First-principles data

* ring-opening reaction of cyclo[C(CHC)CHCHCHCH]* to adsorbed CHCHCHCHCCHC over Ru(10-11): r2SCAN+rVV10//rev-vdW-DF2 (remark: not checked against measurements) reaction energy (each species adsorbed separately) 0.05 eV
* ring opening of adsorbed cyclo[BBB] to adsorbed BBB on Mo(321): optB88-vdW//rev-vdW-DF2 (remark: not checked against measurements) reaction energy (each species adsorbed separately) -0.22 eV
* amorphous SiO2 surface with an OH density of 4.1 nm⁻², reaction OH* + CF3COOH → O2CCF3* + H2O, 1.45 nm² of surface per supercell: optB88-vdW//r2SCAN+rVV10 (remark: not checked against measurements; one patch of a glass that a learned potential made; the slab has a lower form) reaction energy (from the separated reactants to the adsorbed products) -0.62 eV, reaction energy (from the separated reactants to the separated products) 0.03 eV, reaction energy (from the separated reactants to the separated products, with the surface annealed) -0.14 eV, desorption energy of the gaseous product 0.65 eV
* dissociation of adsorbed CH3NCH2 into adsorbed CH3NCH and H on Cu(111): r2SCAN+rVV10//rev-vdW-DF2 (remark: not checked against measurements) reaction energy (each species adsorbed separately) 0.17 eV
* amorphous HfO2 with 6.7 OH per nm², reaction O-H* + HfCl4 → O-HfCl3* + HCl at a full inhibitor layer of 2,2,6,6-tetramethyl-3,5-heptanedione (enol) (bound by Hthd + OH* → C11H19O2* + H2O; 1.7 per nm²), less one molecule per cell,, 1.19 nm² cell: HSE06-D3(BJ)//r2SCAN+rVV10 (remark: not checked against measurements; one patch of a glass that a learned potential made) reaction energy (from the separated reactants to the separated products) -1.66 eV
* dissociation of adsorbed CH3CH2CHC into adsorbed CH2CH2CHC and H on Rh(211): RPBE//rev-vdW-DF2 (remark: not checked against measurements) reaction energy (each species adsorbed separately) 0.16 eV